{"compound": "4H-SiC", "space_group": "P63mc", "system": "Sc on Si's site next to interstitial C, on the quasi-cubic site of Si, net spin 0 μB at charge +3 and 1 μB at charge +2", "method": "HISS", "remark": "the same atoms are lower as another defect; one charge is never the lowest (negative U); an unsure charge correction; such values missed their lab check", "vertical emission energy if radiative (electron capture at charge +3) [eV]": 2.59, "vertical photoionization energy (hole release from charge +3) [eV]": 1.09}
{"compound": "V_O–S complex near the a-SiO₂/a-InGaZnO₄ interface", "system": "distance from interface 2 into the amorphous InGaZnO₄: 0.7 Å", "method": "r2SCAN meta-GGA", "remark": "one site in one model; the glass itself may hold the carrier; the same calculation in HSE06 missed its lab check", "transition level above valence band of amorphous InGaZnO4 (+2/0) [eV]": 0.96}
{"compound": "reaction AlH(CH3)2* → Al(CH3)2* + H* on Al-terminated γ-TiAl(110) precovered with 7.3 Br per nm²", "system": "surface cell area 1.37 nm²", "method": "harmonic transition-state theory on RPBE//rev-vdW-DF2", "remark": "the layer has a lower arrangement that the search missed; the barrier may be too high, as the path starts above the reactants' lowest state; the saddle has no imaginary mode on a rigid slab; the surface itself rearranges; may include a further rebuilding of the surface; any barrier to entering the layer is left out", "log10 of the reaction probability per collision from the gas (300 °C, if the layer doesn't block it)": -11.6}
{"compound": "cubic BN", "system": "Hf interstitial defect (Hfᵢ), ground-state configuration along the migration path", "method": "DFT (PBEsol)", "remark": "not checked against measurements", "lowest principal value of the elastic dipole (positive if it expands the crystal) (charge +4, Fermi level at the valence band top) [eV]": 58.5, "middle principal value of the elastic dipole (positive if it expands the crystal) (charge +4, Fermi level at the valence band top) [eV]": 59.4, "highest principal value of the elastic dipole (positive if it expands the crystal) (charge +4, Fermi level at the valence band top) [eV]": 59.4}
{"compound": "ZnEt2 adsorbed on bare WC(0001), ending in W", "system": "molecular adsorbate, areal density 1.14 nm⁻²", "method": "vdW-DF2", "remark": "at best metastable, as a reacted form is lower in r2SCAN+rVV10", "shortest bond from adsorbate Zn to surface W [Å]": 2.71}
{"compound": "a single V adatom on monolayer MoSe2", "method": "DFT (PBEsol)", "remark": "the same calculation in r2SCAN+rVV10 missed its lab check on metal adatoms; a closer site of lower spin may have been missed", "adsorption energy from the free atom (negative if bound) [eV]": -2.419}
{"compound": "InN (0001) surface, 2×2, In adatoms, otherwise adsorbate-free", "system": "reaction NH3(g) → NH2* + H* (dissociative adsorption; NH2 goes to the In rest atom and H to the In adatom) at an adatom and the nearest rest atom (bare In and bare In), 1.30 nm² surface cell", "method": "RPBE//r2SCAN+rVV10", "remark": "r2SCAN+rVV10 missed its lab check on barriers; the path was followed in a higher electronic state", "activation barrier (from the adsorbed state) [eV]": 1.48}
{"compound": "RhCl₃ + H₂O₂ → Rh(OOH)Cl₂ + HCl (gas-phase protonolysis)", "method": "transition-state theory with Eckart tunneling on ωB97M-V//ωB97X-D3(BJ)", "remark": "this method missed its lab check on rates; a ground state's spin is unsure; overstated, as the saddle lies below the reactants", "log10 of the rate constant in cm³ molecule⁻¹ s⁻¹ (100 °C, high-pressure limit)": -10.1, "log10 of the rate constant in cm³ molecule⁻¹ s⁻¹ (200 °C, high-pressure limit)": -10.9, "log10 of the rate constant in cm³ molecule⁻¹ s⁻¹ (300 °C, high-pressure limit)": -11.5, "log10 of the rate constant in cm³ molecule⁻¹ s⁻¹ (400 °C, high-pressure limit)": -11.9}
{"compound": "a bilayer of GaSe-type Ga2SSe (Se-Ga-Ga-S from the bottom) on GaSe in AbbA CaaC stacking", "system": "sites lettered from the bottom, anions in capitals, strained to a common lattice", "method": "r2SCAN+rVV10", "remark": "not checked against measurements", "energy relative to AbbA BccB stacking [meV per unit cell]": -0.27, "interlayer spacing between the facing atomic planes [Å]": 3.320, "electrostatic potential step (vacuum above minus below) [mV]": -204.4, "interlayer shear mode of rigid layers [cm-1]": 13.3, "interlayer breathing mode of rigid layers [cm-1]": 25.4, "electron transfer from the lower layer to the upper [×10¹² cm⁻²]": -0.58}
{"compound": "(101) surface of α-cristobalite SiO₂ with 4.9 Q³ silanols/nm²", "system": "gain peak (mostly the Hf-H stretch of HfH bonded to four O) in the infrared difference spectrum (after less before, reacting groups only, field normal to the surface, 20 cm-1 line width) of the step O-Hf(OMe)3* → O-HfH(OMe)2* + H2C=O (earlier: Hf(OMe)4 monomer binds at O-H and loses OMe as MeOH), cell area 1.6 nm²", "method": "r2SCAN+rVV10", "remark": "such values missed their lab check in r2SCAN+rVV10; the product may have lower forms", "harmonic wavenumber [cm-1]": 1726}
{"compound": "a single Bi adatom on Al(110)", "method": "transition-state theory on PBEsol with r2SCAN+rVV10's prefactor", "remark": "the same calculation in r2SCAN+rVV10 missed its lab check on barriers", "rate per path of hopping in the easiest direction (25 °C) [s⁻¹]": 31, "rate per path of hopping in the easiest direction (100 °C) [s⁻¹]": 4100, "rate per path of hopping in the easiest direction (250 °C) [s⁻¹]": 1e+06, "rate per path of hopping in the easiest direction (400 °C) [s⁻¹]": 2.3e+07}
{"compound": "anatase (TiO₂)", "system": "H-Al pair (Hᵢ–Al_Ti), charge +1, spin 1/2, about Cs symmetry, nucleus: Ti with 6 O at 1.85 to 2.08 Å, 2.08 Å from the atom with the most spin", "method": "DD-PBE0 on HSE06 geometries", "remark": "a lower, rearranged state exists", "isotropic ⁴⁷Ti hyperfine coupling a [MHz]": 2.93, "axial ⁴⁷Ti hyperfine coupling b (A∥ = a + 2b) [MHz]": -0.19, "quadrupole coupling eQVzz/h of ⁴⁷Ti [MHz]": 20.0, "net spin on the atom (in its Voronoi cell) [electrons]": -0.023}
{"compound": "adlayer of NH on the Al-terminated (101̄1) surface of Ni₂Al₃", "system": "surface cell area 1.21 nm²", "method": "rev-vdW-DF2", "remark": "the surface itself rearranges; lies above a mixture of thinner and denser layers in rev-vdW-DF2", "work function (11.6 per nm²) [eV]": 2.53, "mean Bader charge per adsorbate (11.6 per nm²) [e]": -1.59}
{"compound": "RhCl(CO)₂ + CH₃CH₂OH → Rh(CH₃CH₂O)(CO)₂ + HCl (gas-phase protonolysis)", "method": "transition-state theory with Eckart tunneling on r2SCAN-D4//ωB97X-D3(BJ)", "remark": "the same calculation in ωB97M-V missed its lab check on rates", "log10 of the rate constant in cm³ molecule⁻¹ s⁻¹ (100 °C, high-pressure limit)": -17.9, "log10 of the rate constant in cm³ molecule⁻¹ s⁻¹ (200 °C, high-pressure limit)": -17.3, "log10 of the rate constant in cm³ molecule⁻¹ s⁻¹ (300 °C, high-pressure limit)": -16.9, "log10 of the rate constant in cm³ molecule⁻¹ s⁻¹ (400 °C, high-pressure limit)": -16.7}
{"compound": "Ga₂O₃ in the amorphous phase", "system": "O atom (bonded to 3 Ga at 1.84 to 1.89 Å) (the 3rd highest in coupling of 4 such), melt-quench model no. 5, without defects", "method": "HSE06 on r2SCAN geometries", "remark": "such values missed their lab check; a learned potential made the glass", "quadrupole coupling C_Q of ¹⁷O [MHz]": 6.05}
{"compound": "reaction Ti(C6H6)2(g) + 2 SiH3N(CH3)2(g) → TiSi2(s) + C6H6(g) + 2 CH3NCH2(g) + 3 C2H2(g) + 4 H2(g)", "method": "ωB97M-V with measured sublimation enthalpies and rev-vdW-DF2's formation energy of the solid", "remark": "this method missed its lab check", "reaction enthalpy at 298 K [eV]": 6.55}
{"compound": "SrTiO₃ glass", "system": "reaction Sr-O + HF → Sr-F + H-O of one molecule with one Sr-O bond, one 2.55 Å bond, chosen for its low-lying saddle point, between the attacked Sr (bonded to 6 O) and the leaving O (bonded to 1 Ti and 3 Sr, at 93°, 100° and 143° to the bond)", "method": "r2SCAN on r2SCAN+rVV10 geometries", "remark": "the same calculation in r2SCAN+rVV10 missed its lab check on reaction energies; a learned potential made the glass; other bonds change too; the search is unsure in glasses with a metal; the molecule falls apart with no barrier; the attacked bond doesn't fully break", "reaction energy (from the free gas and the empty glass, negative if favourable) [eV]": -1.55}
{"compound": "gaseous AlF3(OMe2)", "system": "name: (dimethyl ether)trifluoroaluminium", "method": "binary-encounter-Bethe (BEB) theory on G0W0 levels//ωB97X-D3(BJ)", "remark": "this method missed its lab check", "peak total electron-impact ionization cross section [Å²]": 12.7}
{"compound": "AlN(10-10), with one F on each top Al and one H on each top N", "system": "Hf atom (bonded to 4 N, and to 2 F of the surface) of intact adsorbed Hf(NMe2)4, adsorbate coverage of 1.08 per nm²", "method": "r2SCAN ΔSCF on r2SCAN+rVV10 geometries", "remark": "not checked against measurements; less sure for a transition metal in a compound", "core-level Hf 4f7/2 binding-energy shift (relative to Hf bonded to 4 N in gaseous Hf(NMe2)4) [eV]": 1.39, "initial-state part of the Hf 4f7/2 shift (relative to Hf bonded to 4 N in gaseous Hf(NMe2)4) [eV]": 2.22, "final-state (screening) part of the Hf 4f7/2 shift (relative to Hf bonded to 4 N in gaseous Hf(NMe2)4) [eV]": -0.83}
{"compound": "polar orthorhombic (Pca21) HfO2 with Gd on 12.5% of the cation sites and compensating vacancies on 3.12% of the O sites", "system": "(001) film at +2% biaxial strain, one quasi-random Hf28Gd4O62 cell, lowest unconstrained path found for polarization reversal in 32 formula units", "method": "HSE06 on r2SCAN+rVV10 geometries", "remark": "4f levels left out", "calculated band gap (at the transition state) [eV]": 5.39}
{"compound": "amorphous Ga-Zn mixed oxide with a molar Ga-to-Zn ratio of 5:1", "system": "Zn atom (bonded to 4 O; 2.42 Å from the defect) at an O vacancy holding one H (charge +1; as H on metal; the missing O was bonded to 2 Ga and 1 Zn; nearest metals Ga at 1.8 Å, Ga at 2.2 Å, Zn at 2.4 Å, Ga at 2.9 Å and Ga at 3.1 Å)", "method": "r2SCAN meta-GGA", "remark": "such values missed their lab check; a learned potential made the glass", "quadrupole coupling C_Q of ⁶⁷Zn [MHz]": 39.6, "field-gradient asymmetry η": 0.30}
{"compound": "the aqueous conversion of [Mo(C6H6O7)(OH)2(H2O)] (distorted octahedral, triplet, ligand bound by 1 alcohol OH and 2 carboxyl O, protonated at carboxyl O and coordinated alcohol O) to [MoO(C6H6O7)(H2O)2] (octahedral, singlet, ligand bound by 1 alcohol O and 2 carboxyl O, protonated at carboxyl O ×2)", "system": "balanced by liquid water; ligand, in any protonation state: citrate", "method": "r2SCAN-D4/SMD//B3LYP-D4 with no outer waters", "remark": "not checked against measurements", "standard Gibbs energy change at 25 °C [kJ/mol]": 32.1}
{"compound": "zirconium substituting for aluminum at the 180-degree domain wall on (213̄0) in wurtzite AlN", "system": "array of kinks spaced 2.5 cells apart on an IDB*, wall moves as the kinks move, defect of charge +1, wall area 123 Å²/defect", "method": "HSE06 on r2SCAN+rVV10 geometries", "remark": "not checked against measurements; uncorrected for its images' field, which can attract the wall", "binding energy to the wall (positive if they attract) [eV]": 0.080, "size of its energy difference between the two domains [eV]": 0.001}
{"compound": "Ta₂AlC", "space_group": "#194", "system": "Ti interstitial defect (Tiᵢ)", "method": "PBEsol on r2SCAN geometries", "remark": "not checked against measurements; a lower, disordered structure isn't counted; a lower resting form isn't counted; it pushes an atom of Al off its site", "solution energy (against bulk Ti) [eV]": 2.46}
{"compound": "WSi₂", "space_group": "#139", "system": "dissolved Fe, rich limits from the elemental reference phases or the onset of spontaneous vacancy formation, neglecting secondary compound phases", "method": "r2SCAN meta-GGA", "remark": "not checked against measurements; may not be converged with the cell's size; this route is in doubt", "equilibrium activation energy of diffusion as an interstitial, from its most stable site (W-rich) [eV]": 5.82, "equilibrium activation energy of diffusion as an interstitial, from its most stable site (Si-rich) [eV]": 6.60}
{"compound": "Zr-doped layered hexagonal Al₀.₇₅Sc₀.₂₅N with charge-compensating cation vacancies (Zr on 6.25%, vacancies on 2.08% of cation sites), layers held flat", "system": "εxx = εyy = -2% referred to the wurtzite phase's (0001) plane, one SQS realization, Al₃₂Sc₁₂Zr₃N₄₈", "method": "r2SCAN+rVV10", "mean Bader charge of Al [e]": 2.51, "mean Bader charge of Sc [e]": 1.85, "mean Bader charge of Zr [e]": 2.30, "mean Bader charge of N [e]": -2.28}
{"compound": "CHOH(ads) on Ir(111) with an initial EtCp coverage of 1.2 per nm²", "system": "surface cell area 1.61 nm²", "method": "rev-vdW-DF2", "net Bader charge on the adsorbate [e]": 0.06, "work function change on adsorption [eV]": -0.09, "highest harmonic wavenumber of the adsorbate [cm-1]": 3188}
{"compound": "hydroxylated monoclinic ZrO₂(1̄11) surface (4.5 bridging OH/nm²)", "system": "O atom (in OS; bonded to S, and to Zr of the surface) of reacted SOCl2 (split into OS (on O and Zr), HCl (with H from the slab, on Zr) and Cl (on Zr)), adsorbate coverage of 0.75 per nm²", "method": "r2SCAN on r2SCAN+rVV10 geometries", "remark": "other products may be lower", "Bader charge of O (ground state) [e]": -1.31, "Bader charge of O (with the core hole, counting its charge) [e]": -0.76, "adsorbate's gain of Bader electrons with the core hole (which overstates the charge transfer)": 0.37}
{"compound": "wurtzite-phase Al₀.₆₇Sc₀.₃₃N(0001) layer between two tungsten (110) contacts held at the same potential", "system": "8 cation planes thick, ordered alloy with zigzag chains of the rarer cation, bcc W strained to fit the film, abrupt single-domain model, with 1/3 N removed for each outermost cation at its top interface, polarized toward the top interface, at the interface that the polarization points away from", "method": "r2SCAN+rVV10", "remark": "not checked against measurements", "areal density of contacts from the film's N to the electrode's W [per nm²]": 18.1, "shortest length of contacts from the film's N to the electrode's W [Å]": 2.05, "mean length of contacts from the film's N to the electrode's W [Å]": 2.32, "areal density of contacts from the film's Al to the electrode's W [per nm²]": 18.1, "shortest length of contacts from the film's Al to the electrode's W [Å]": 2.68, "mean length of contacts from the film's Al to the electrode's W [Å]": 3.05}
{"compound": "substitutional Si on Ru sites at the RuAl(110)/O-terminated α-quartz SiO₂(0001) coincidence interface", "system": "substituting for Ru 2.4 Å from the interface plane, one solute atom per 1.26 nm², matched at 10:6 surface cells, rotated by 0°, SiO₂ strained by 1.1% and -1%", "method": "r2SCAN meta-GGA", "remark": "not checked against measurements; an idealized interface, with no sites tried inside the SiO2; the partner has distorted; may not be fully relaxed; the host has moments that may be an artifact; the interface was relaxed in a higher electronic state", "segregation energy from a substitutional site in bulk RuAl (negative if bound) [eV]": -2.80}
{"compound": "beta-Si₃N₄", "space_group": "#176", "system": "Si-Mg pair (SiN–MgSi), 3-fold Si-coordinated N site, mean distance 1.73 Å, total magnetic moment 0 μB for q = +1 and 1 μB for q = 0", "method": "DD-r2SCAN", "mass-weighted displacement ΔQ between the charge states (+1/0) [amu^½ Å]": 2.16, "largest displacement of an atom between the charge states (+1/0) [Å]": 0.27}
{"compound": "Co(iPr-dad)2 adsorbed on Co/Si-terminated CoSi(100) precovered with 5.1 Cl per nm²", "system": "1.56 nm² cell, iPr-dad: 1,4-diisopropyl-1,4-diazabutadiene", "method": "optB88-vdW//rev-vdW-DF2", "remark": "the same calculation in rev-vdW-DF2 missed its lab check on clean surfaces; it binds differently on the clean surface", "change in adsorption energy from the clean surface (positive if weaker) [eV]": 0.01}